When trigonal copper cadmium tin oxide (Cu2CdSnO4) (space group P-3m1) is calculated with LDA (VWN), the net moment is 0.00 μB/atom. When orthorhombic lanthanum vanadium oxide (La3VO6) (space group Cmc21) is calculated with PBE+U, the net moment is 0.20 μB/atom.